At the r2SCAN + spin-orbit coupling level, hole carriers in InAl₃(BO₃)₄ in R32, #155 (remark: The holes are so heavy that they may hop rather than move in bands, which the calculation assumes) shows a Seebeck coefficient at 600 K and a carrier concentration of 1e+18 cm⁻³ of 839 μV K⁻¹, a Seebeck coefficient at 600 K and a carrier concentration of 1e+19 cm⁻³ of 640 μV K⁻¹, a Seebeck coefficient at 600 K and a carrier concentration of 1e+20 cm⁻³ of 442 μV K⁻¹ and a Seebeck coefficient at 600 K and a carrier concentration of 1e+21 cm⁻³ of 240 μV K⁻¹. According to HSE06 + spin-orbit coupling, electrons in the conduction band of KCa(CO₃)F in P-6m2, #187 has a Seebeck coefficient at 600 K and a carrier concentration of 1e+18 cm⁻³ of -519 μV K⁻¹, a Seebeck coefficient at 600 K and a carrier concentration of 1e+19 cm⁻³ of -323 μV K⁻¹ and a Seebeck coefficient at 600 K and a carrier concentration of 1e+20 cm⁻³ of -143 μV K⁻¹. According to r2SCAN + spin-orbit coupling, electrons in the conduction band of Zn₂TeS in P-4m2, #115 has a Seebeck coefficient at 600 K and a carrier concentration of 1e+18 cm⁻³ of -361 μV K⁻¹, a Seebeck coefficient at 600 K and a carrier concentration of 1e+19 cm⁻³ of -178 μV K⁻¹ and a Seebeck coefficient at 600 K and a carrier concentration of 1e+20 cm⁻³ of -60 μV K⁻¹. According to r2SCAN + spin-orbit coupling, electrons in the conduction band of GaOF in P4₁2₁2, #92 has a Seebeck coefficient at 600 K and a carrier concentration of 1e+18 cm⁻³ of -456 μV K⁻¹, a Seebeck coefficient at 600 K and a carrier concentration of 1e+19 cm⁻³ of -262 μV K⁻¹ and a Seebeck coefficient at 600 K and a carrier concentration of 1e+20 cm⁻³ of -99 μV K⁻¹. At the r2SCAN + spin-orbit coupling level, holes in TiGeTe4 in Cmc21 (remark: The undoped crystal's own electrons and holes change the coefficient by 10 μV/K or more up to 10¹⁸ per cm³ at 300 K, up to 10¹⁹ at 600 K and up to 10²⁰ at 900 K, and the second set's often at heavier doping and lower temperature too. Those values hang on the gap, and on giving electrons and holes the same relaxation time. r2SCAN usually makes a gap too narrow. HSE06 gives these bands a gap of 0.61 eV) shows a Seebeck coefficient at 600 K and a carrier concentration of 1e+18 cm⁻³ of 45 μV K⁻¹, a Seebeck coefficient at 600 K and a carrier concentration of 1e+19 cm⁻³ of 200 μV K⁻¹, a Seebeck coefficient at 600 K and a carrier concentration of 1e+20 cm⁻³ of 194 μV K⁻¹ and a Seebeck coefficient at 600 K and a carrier concentration of 1e+21 cm⁻³ of 73 μV K⁻¹. According to r2SCAN + spin-orbit coupling, electrons in CaMoO4 in C2/m has a Seebeck coefficient at 600 K and a carrier concentration of 1e+18 cm⁻³ of -689 μV K⁻¹, a Seebeck coefficient at 600 K and a carrier concentration of 1e+19 cm⁻³ of -491 μV K⁻¹, a Seebeck coefficient at 600 K and a carrier concentration of 1e+20 cm⁻³ of -294 μV K⁻¹ and a Seebeck coefficient at 600 K and a carrier concentration of 1e+21 cm⁻³ of -115 μV K⁻¹. According to HSE06 + spin-orbit coupling, electrons in BiInWO6 in P-31c has a Seebeck coefficient at 600 K and a carrier concentration of 1e+18 cm⁻³ of -617 μV K⁻¹, a Seebeck coefficient at 600 K and a carrier concentration of 1e+19 cm⁻³ of -420 μV K⁻¹, a Seebeck coefficient at 600 K and a carrier concentration of 1e+20 cm⁻³ of -228 μV K⁻¹ and a Seebeck coefficient at 600 K and a carrier concentration of 1e+21 cm⁻³ of -75 μV K⁻¹. According to HSE06 + spin-orbit coupling, electrons in the conduction band of Ca₄N₂S in Cmcm, #63 has a Seebeck coefficient at 600 K and a carrier concentration of 1e+18 cm⁻³ of -472 μV K⁻¹, a Seebeck coefficient at 600 K and a carrier concentration of 1e+19 cm⁻³ of -278 μV K⁻¹, a Seebeck coefficient at 600 K and a carrier concentration of 1e+20 cm⁻³ of -116 μV K⁻¹ and a Seebeck coefficient at 600 K and a carrier concentration of 1e+21 cm⁻³ of -56 μV K⁻¹.